Simulation summary

Formula	Case	Method	Remark	Passivation reaction energy (negative if exothermic) exchanging atoms with F2 molecules (Fermi level at mid-gap of 4H-SiC) [eV]	Passivation reaction energy (negative if exothermic) from 2 HF, releasing H2 (Fermi level at mid-gap of 4H-SiC) [eV]
an O vacancy with added 2 F near the interface of nitrided SiO2 on the polar faces of 4H-SiC	0.9 Å into the amorphous SiO2 from interface 1, the Si face, (0001), of 4H-SiC against nitrided SiO2	r2SCAN meta-GGA	one site in one model; not checked against measurements	-9.61	-3.98